Computed values

Within HSE06, Ag on Ti's site in tetragonal SrTiO3 in I4/mcm (charge -2, spin 1/2, about Ci symmetry) (remark: some of the distortion may be the host's own) is found to have a spin population summed over all Ag atoms of 0.56 electrons, a spin population summed over all O atoms of 0.39 electrons, a spin population summed over all Sr atoms of -0.01 electrons and a spin population summed over all Ti atoms of 0.06 electrons.